Calculated properties

Crystal	Space group	Theory	Volume magnetization μ_0M [T]	Spin polarization at E_F [%]
Sc3TiCu2	P4mm	r²SCAN	0.22	14
V3Co5	Cmmm	r²SCAN	1.12	19